Task: estimate the GFN1-xTB (tight binding) result for ZrPtSe4 [P-3m1] (remark: doubtful: it relaxed to a cell whose proportions differ from the given one's by over 8%).
Answer: density of states within about 0.4 eV of the Fermi level 0.565 states/eV per atom

Task: estimate the PET-OMAD-S (machine-learned potential) result for Hf3Ti2N5 [C2/m] (+1.5% biaxial strain in the (100) plane).
Answer: energy relative to the unstrained cell 6.926 meV/atom and mean in-plane stress, positive in tension 6.719 GPa

Q: What does PBE+U give for Mg₂MnAs₂O₉ [No. 108]?
A: The largest spin moment on one atom is 2.720 μB.

Q: What does PBEsol give for Cd₂SSe [No. 156] ((0001)-plane biaxial strain: +0.75%)?
A: The volume is 26.7 Å³ per atom.

Task: estimate the MACE-MPA-0 (machine-learned potential) result for InAlPAs [No. 160].
Answer: volume 24.7 Å³ per atom

Task: estimate the SevenNet-0 (machine-learned potential) result for MnFeNi₆ [No. 123].
Answer: lowest optical phonon at the zone centre (negative if imaginary) 129.1 cm⁻¹

Task: estimate the GLLB-SC result for CdHgZnS3 [Imm2] (+4.5% shear strain between [001] and [100]).
Answer: calculated smallest direct gap 1.717 eV

Q: What does r²SCAN give for wurtzite CdS [P63mc] (+2% biaxial strain in the (10-10) plane)?
A: The calculated smallest direct gap is 1.367 eV.
Experiment gives unstrained CdS (wurtzite, P63mc) a band gap of 2.42 eV (at Γ).

Q: What does r²SCAN give for Sn₂SiGeO₈ [No. 1] (+1.6% (010) biaxial strain, out-of-plane dimension fixed)?
A: The energy relative to the unstrained cell is 1.620 meV/atom and the mean in-plane stress, positive in tension is 0.889 GPa.

Task: estimate the PBEsol result for niobium iron antimonide half-Heusler.
Answer: formation energy -0.42 eV per atom

Q: What does LDA give for Ge₅STe₄ [No. 8]?
A: The calculated smallest direct gap is 0.696 eV.

Task: estimate the HSE06@PBE result for aluminum antimonide [No. 216] ((001)-plane biaxial strain: +2%).
Answer: calculated smallest direct gap 1.823 eV
In the lab, unstrained AlSb (F-43m) shows a smallest direct gap of 2.22 eV (300 K, optical).

Task: estimate the PET-OMat-S+D3(BJ) (machine-learned potential) result for MoSSe [No. 186] (+0.8% axial strain in the [11̄00] direction).
Answer: lowest optical phonon at the zone centre (negative if imaginary) 26.90 cm⁻¹

Task: estimate the EAM (force field) result for PtAu [No. 74].
Answer: volume 17.1 Å³ per atom

Task: estimate the PBE+D3 result for HgGeO₃ [No. 155].
Answer: formation energy -0.94 eV per atom

Q: What does rigid-ion Morse (force field) give for MgZn5O6 [Cm]?
A: The bulk modulus is 145 GPa.

Q: What does LDA give for spinel Co2TiO4 [Fd-3m]?
A: The net magnetic moment is 0.29 μB per atom.

Q: What does PET-MAD-S 1.6 (machine-learned potential) give for Na₂ClF [No. 123]?
A: The elastic constant C44 is 13.16 GPa, the Poisson's ratio (Hill average) is 0.261, the longitudinal speed of sound in a polycrystal is 5.062 km/s, the transverse speed of sound in a polycrystal is 2.880 km/s and the elastic Debye temperature is 364.6 K.

Q: What does PBEsol give for TaNbC2 [R-3m] (-0.75% uniaxial strain along [1-100])?
A: The volume is 10.9 Å³ per atom.

Task: estimate the PBE0 result for a 2D slab of GeBiInTe₄ (in-plane strain: +0.5%, biaxial).
Answer: calculated smallest direct gap 1.701 eV

Task: estimate the PBE0 result for low quartz (silica).
Answer: calculated band gap 8.28 eV
Experimentally, it has a band gap of 9.0 eV (quartz, approximate).

Task: estimate the PBEsol result for δ2-molybdenum mononitride (+3% [112̄0] uniaxial strain, lateral dimensions fixed).
Answer: mean distance to the nearest neighbour 2.173 Å, shortest distance from N to its first shell of neighbours 2.173 Å and longest distance from N to its first shell of neighbours 2.181 Å

Task: estimate the PBE+D3(BJ) result for rock-salt SrSe [Fm-3m] (+2.4% uniaxial strain along [001], other dimensions held).
Answer: calculated smallest direct gap 2.760 eV
Measurements on unstrained SrSe (NaCl type, Fm-3m) find a smallest direct gap of 4.47 eV (single crystal, 2 K, direct gap at X point).

Task: estimate the PET-MAD-S 1.6 (machine-learned potential) result for Pb₂GaVO₆ [No. 123].
Answer: volume 11.7 Å³ per atom